| compound | symmetry | functional | remark | ΔH$_f$ [eV/atom] |
|---|---|---|---|---|
| ordered ZnSe$_{0.2}$Te$_{0.8}$ | I-4 | PET-OMat-S+D3(BJ) (machine-learned potential) | - | -0.4 |
| Rb$_6$ClBr$_5$ | C2/m | DFT (r2SCAN) | - | -2.1 |
| WReS2Te2 | P-6m2 | DFT-LDA | doubtful: it includes the strain energy of another functional's geometry | -0.4 |
| Al$_3$B$_5$As$_8$ | Pm | DFT (PBEsol) | - | 0.2 |